Computed values

According to RPBE, interstitial Si in MoSi2 [I4/mmm] (remark: not checked against measurements; may not be converged with the cell's size) has an effective E_f of the defect in stoichiometric material at 300 °C of 4.87 eV.
According to DFT (r2SCAN), the empty Pt site on the Si-terminated I4/mmm Pt₂Si(110) surface (unreconstructed surface, lowest-energy termination) (remark: not checked against measurements) has an E_form^eff (T = 300 °C, vs. bulk crystal at exact stoichiometry) of 0.47 eV.